Computed values

formula, symmetry, case, experiment, functional, remark, heat of formation [eV/atom]
Ba2MnCrO6, P4/mmm, -, -, GGA-PBE, -, -2.2
SnHf3O8, No. 115, -, -, MACE-MPA-0 (machine-learned potential), -, -3.2
InGaSe2, -, sheet, -, PBE+D3(BJ), doubtful: it includes the strain energy of another functional's geometry, -0.4
cubic BiRb3, No. 225, -, -, r2SCAN meta-GGA, -, -0.5
GeSiO4, No. 4, -, -, DFT-LDA, doubtful: it includes the strain energy of another functional's geometry, -2.4
Al4Cu2Ni3Pt, No. 156, -, -, r2SCAN meta-GGA, doubtful: it includes the strain energy of another functional's geometry, -0.5
rhombohedral Bi2Te3, R-3m, -, formation enthalpy = -78.2 kJ/mol, WC, doubtful: it includes the strain energy of another functional's geometry, 0.0
CoPdNi2Si8, Cm, -, -, PET-OMat-S (machine-learned potential), -, -0.3
PdLi2Br4, No. 123, -, -, RPBE, -, -0.9
Cu3Sc2AlO6, C2/m, -, -, SevenNet-0 (machine-learned potential), -, -2.3
Ni2PtFe4, No. 166, -, -, WC, doubtful: it includes the strain energy of another functional's geometry, 0.0
PtReSe2Te2, Pm, -, -, r²SCAN+rVV10, -, -0.1
Ga5InN6, No. 156, -, -, MACE-MPA-0 (machine-learned potential), -, -0.4
NbMn2ScO6, No. 146, -, -, PBE+U, -, -2.9
CSi5, No. 44, -, -, DFT-LDA, -, 0.1
MoAg, Pm-3m, -, -, r2SCAN meta-GGA, -, 1.1
NiTa3Si4, No. 6, -, -, PET-OMat-S (machine-learned potential), -, -0.3
RbNbS3, Amm2, -, -, GGA-PBEsol, -, -1.0
ZrSi4C2Ge3, R3m, -, -, rev-vdW-DF2, -, 0.2
Al3NbHfC4, No. 187, -, -, GGA-PBEsol, -, -0.4
RbCuF3, Pm-3m, -, -, LAK, -, -2.5
In2PSb, No. 160, -, -, PET-OMat-S (machine-learned potential), -, -0.1
TiSiC2, P63mc, -, -, LAK, -, -0.2
Ga3In5Te8, No. 5, -, -, AM05, -, -0.3